Calculated properties

PBEsol gives Co substituting for Ni (site 1 of 2) in PtNi2Cu3Al6 [P4mm] (1 in 8) a substitution energy of 0.16 eV.

PBEsol gives a neutral C interstitial in Rh4Ni [I4/mmm] (25-atom cell, Rh-rich) a formation energy of 0.63 eV.

optB88-vdW gives D019 titanium trialuminide a density of states N(E) averaged over approximately E_F ± 0.4 eV of 0.568 states/eV per atom.

PBEsol predicts that a substitutional Zn impurity at the Nb site in LaNbO4 (lanthanum orthoniobate) [No. 88] (1 in 10) has a substitution energy of 11.05 eV.

PBEsol gives a neutral Nb vacancy defect in Nb2CP MAX phase (32-atom cell) a density of states N(E) averaged over approximately E_F ± 0.4 eV of 0.281 states/eV per atom.

HISS predicts that a freestanding sheet of In3Se4 (remark: doubtful) has a work function φ of 5.19 eV.

HSE06 predicts that CrP4 (chromium tetraphosphide) [No. 15] (remark: doubtful) has a theoretical smallest direct gap of 0.585 eV.

HISS predicts that the MoTiHf2N2(010) surface [No. 38] (3.7 Å film) has a work function φ of 3.71 eV.

PBEsol predicts that Ni4Rh [No. 87] has a polycrystalline transverse sound velocity of 3.296 km s⁻¹ and a Debye temperature from elastic constants of 490.8 K.

PBEsol gives the SnAu2Sr3(110) surface [No. 123] (8.0 Å film) a work function φ of 2.79 eV.

MACE-MPA-0 (machine-learned potential) predicts that a neutral As-on-Sb antisite in In4PAs2Sb [I-4] (32-atom cell, from the pure elements) has a formation energy of -0.34 eV.

PBEsol gives the CoRh2Mo(100) surface [No. 139] (3.8 Å film) a magnetic moment per atom of 0.00 μB/atom.